1. bare Cu(111), reaction PhSH → SPh* + H* (by S-H scission; PhSH = benzenethiol), 0.88 nm² cell: r2SCAN+rVV10 dTS(S–H) of the bond cleaved in the reaction 1.70 Å, lower bound on ν_imag of the transition state 748 cm⁻¹, zero-point energy correction to the transition-state energy relative to the separated reactants -0.16 eV